Computed values

| Compound | Space group | Case | Theory | Result |
|---|---|---|---|---|
| GaTiV2N2 | P3m1 | - | r2SCAN meta-GGA | crystal density 6.23 g/cm³; decomposition energy ΔEd (compound minus competing phases) 171 meV atom⁻¹; atomisation energy per atom 5.49 eV per atom; DOS at EF 0.45 per eV per atom |
| VO | Pmmn | (120) slab | r2SCAN meta-GGA | γ_surf 2.04 J/m² |
| half-Heusler DyPdSb | - | - | r2SCANh | crystal density 9.26 g/cm³; decomposition energy ΔEd (compound minus competing phases) -172 meV atom⁻¹ |
| Ba3Pt7Ag8 | P-62m | - | r2SCAN meta-GGA | magnetic moment 0.00 μ_B/atom |
| CoNi | R-3m | (01-12) surface | r2SCAN meta-GGA | vacuum work function 4.79 eV |
| ScTa5C6 | C2/m | - | r2SCAN meta-GGA | magnetic moment 0.00 μ_B/atom |
| AgTcO3 | R-3c | (01-18) slab | r2SCAN meta-GGA | γ_surf 0.67 J/m² |
| Mn2GaC MAX phase | P63/mmc | (10-10) surface | r2SCAN meta-GGA | r2SCAN molecular adsorption energy of N2 -0.09 eV |